DFT results

Task: estimate the HSE06 result for NbS (P-6m2) (-2% biaxial strain in the (10-10) plane) (remark: without LO-TO splitting).
Answer: top optical phonon 400 cm⁻¹